Calculated properties

| crystal | symmetry | system | method | calculated bandgap [eV] | observed |
|---|---|---|---|---|---|
| Ti3Ru4Pt | Pmmm | - | r2SCAN | 0.00 | - |
| CsKGeCl6 | F-43m | - | r2SCAN | 2.52 | - |
| Ca2TiPtO6 | I4/m | - | r2SCAN | 1.32 | - |
| TiTaZn4 | P4/mmm | - | PBEsol | 0.00 | - |
| Nb2Al3 | P4/m | keeping the Zr2Al3 lattice | HSE06 | 0.00 | - |
| ordered Hg0.5Zn0.5S | Pmn21 | - | DD-RSH-CAM | 1.84 | - |
| Y2Cu2Te | P-6m2 | - | r2SCAN+SOC | 0.00 | - |
| NiAuBi2 | P-3m1 | keeping the NiAuSn2 lattice | HSE06 | 0.00 | - |
| BaIrPdO6 | P312 | - | MS1 | 0.20 | - |
| Pt5Tl | Cmmm | - | HISS | 0.00 | - |
| SnSi4C | Imm2 | 4 GPa | HSE06 | 0.00 | - |
| rock-salt magnesium selenide | Fm-3m | applied [110]–[001] shear of +1.8% | GW (G0W0@PBE) | 2.86 | unstrained MgSe (zinc blende, F-43m): band gap 4.05 eV (300 K) |